First-principles data

Compound; System; Functional; Remark; Result
interstitial O near the Ge(001)/GeO2 interface; 5.2 Å into the amorphous GeO2 from interface 1, bonded to 1 Ge + 1 O at charge 0, bonded to 2 Ge at charge -2; DFT-HSE06; one site in one model; "net magnetic moment (spin only) in charge state 0 0.00 Bohr magnetons; nearest-neighbor distance of the O atom, to O, charge state 0 1.435 Å; IAO atomic charge of O for the defect in charge state 0 -0.41 e"
CH3C(CH)O* → CH2C(CH)O* + H* on η2-CuAl(001) (Al/Cu-terminated, axis convention b < c < a); -; rev-vdW-DF2; not checked against measurements; ΔrE for separately adsorbed species 0.34 eV